Computed values

HSE06 hybrid DFT run on Sr4Au2BiAs (P4/mmm, No. 123) finished: computed min. direct gap = 0.46 eV
r²SCAN+rVV10 run on AlNOF4 (Pmmn, No. 59) finished: volume per atom = 10.9 Å3/atom